DFT results

Formula; Case; Method; Remark; log10(r/s⁻¹) per free site from the gas at 1 Torr and 100 °C; log10(r/s⁻¹) per free site from the gas at 1 Torr and 200 °C; log10(r/s⁻¹) per free site from the gas at 1 Torr and 300 °C; log10(r/s⁻¹) per free site from the gas at 1 Torr and 400 °C; lg(k/s⁻¹) for passage over the barrier from the adsorbed state at 100 °C; lg(k/s⁻¹) for passage over the barrier from the adsorbed state at 200 °C
OH-terminated α-cristobalite SiO2(101) with 4.9 OH nm⁻² as single silanols; reaction O-H* + SiHMe3 → O-SiMe3* + H2 (first ligand exchange), simulation cell of area 1.63 nm²; transition-state theory on HSE06-D3(BJ)//r2SCAN+rVV10 with a ωB97M-V cluster correction; r2SCAN+rVV10 missed its lab check on barriers; -16.0; -12.4; -10.0; -8.3; -10.5; -5.8